Calculated properties

With SCAN, we obtain for CaMg2Se3 (P-3m1) an electron effective mass of 0.41 m_e.

Calculations on CsSnClBr2 (Amm2) with PBEsol (remark: doubtful: the gap is so narrow that the bands may be inverted) yield an electron effective mass of 0.06 m_e.

Calculations on InBiV2O8 (P2/c) (superlattice, 2/2 stacking) with r²SCAN yield an electron effective mass of 1.44 m_e.

Calculations on TiSnS4 (P2221) (superlattice, 2/2 stacking) with GLLB-SC yield an electron effective mass of 0.93 m_e.

With r²SCAN, we obtain for alpha-platinum(IV) oxide (P-3m1) an electron effective mass of 0.87 m_e.

With PBEsol, we obtain for 3R-silver aluminum oxide an electron effective mass of 0.50 m_e.

With r²SCAN, we obtain for Ba2La2Cu2Se3S3 (Pm) (superlattice, 1/1 stacking) an electron effective mass of 0.58 m_e.

Calculations on FrKAgAuTe2 (P3m1) (superlattice, 1/1 stacking) with HSEsol (remark: doubtful: the gap is so narrow that the bands may be inverted) yield an electron effective mass of 0.03 m_e.

Calculations on Sr2MnZnO2S2 (P3m1) with r²SCAN yield an electron effective mass of 0.27 m_e.

With TASK, we obtain for LiTaO2 (P63/mmc) an electron effective mass of 1.44 m_e.

Calculations on Sc2SeSF2 (P21/m) (superlattice, 2/2 stacking) with HSE06 yield an electron effective mass of 0.44 m_e.

Calculations on beta-cristobalite-type germania (I-42d) with MS0 yield an electron effective mass of 0.49 m_e.

Calculations on CdGeN2 (cadmium germanium nitride) (I-42d) with PBEsol+D3(BJ) yield an electron effective mass of 0.12 m_e.

Calculations on ZrS2 (zirconium(IV) sulfide) (R-3m) with rev-vdW-DF2 yield an electron effective mass of 0.52 m_e.

Calculations on Ba2Ca2SeSTe2 (Pm) (superlattice, 1/1 stacking) with GLLB-SC (remark: doubtful) yield an electron effective mass of 0.41 m_e.

With rev-vdW-DF2, we obtain for ZrTiCl4Br4 (P-1) (superlattice, 2/2 stacking) (remark: doubtful) an electron effective mass of 7.70 m_e.

With r²SCAN+D3(BJ), we obtain for ordered Hf0.5Ti0.5S2 (P-3m1) (superlattice, 1/1 stacking) an electron effective mass of 0.84 m_e.

With PBEsol, we obtain for NaLiLaBiSe4 (Pm) (superlattice, 2/2 stacking) (remark: doubtful) an electron effective mass of 0.32 m_e.

Calculations on CaMgGeSiN4 (I-4) (superlattice, 1/1 stacking) with r²SCAN yield an electron effective mass of 0.31 m_e.

Calculations on LiNbO3-type MgTiO3 (R3c) with HSE06 yield an electron effective mass of 1.69 m_e.

Calculations on HfZrSSe3 (Pm) with r²SCAN+D3(BJ) (remark: doubtful) yield an electron effective mass of 0.55 m_e.

With r²SCAN, we obtain for Cu4TiGeSe3S3 (Cm) (superlattice, 1/1 stacking) (remark: doubtful: the gap is so narrow that the bands may be inverted) an electron effective mass of 1.19 m_e.

Calculations on MgZnC (P4/nmm) (superlattice, 1/1 stacking) with r²SCAN (remark: doubtful) yield an electron effective mass of 0.18 m_e.

With PBEsol, we obtain for K2TaNbO6 (R3m) (superlattice, 2/2 stacking) an electron effective mass of 0.51 m_e.